The recoil ejection of Al from the surface of adsorbate-free AlN(10-10) (Al held by 3 Al-N bonds to the surface, 0.21 Å below the outermost atom, knocked at 50° to the outward normal with a random open azimuth, 22.91 eV recoil, single trajectory, 0.93 nm² slab cell, 0 K) was studied in r2SCAN molecular dynamics, where its attractive force drawing Al back to the surface after 6.52 fs equals 1.46 eV/Å, its attractive force drawing Al back to the surface after 12.84 fs equals 1.79 eV/Å, its attractive force drawing Al back to the surface after 19.57 fs equals 2.67 eV/Å, its attractive force drawing Al back to the surface after 27.65 fs equals 2.70 eV/Å, its attractive force drawing Al back to the surface after 36.16 fs equals 2.42 eV/Å and its attractive force drawing Al back to the surface after 46.05 fs equals 2.64 eV/Å.